Computed values

[rev-vdW-DF2] substitutional Pd at the Al site 2.1 Å below the Al/Ni-terminated NiAl(110) surface: Pd z-coordinate relative to the top atoms of the clean slab (positive towards vacuum) = -2.16 Å, off-site displacement of Pd = 0.03 Å, minimum Pd–Ni interatomic distance = 2.55 Å, minimum Pd–Al interatomic distance = 2.76 Å, Bader charge of the palladium atom = -0.73 e, largest host-lattice atomic displacement u_max = 0.14 Å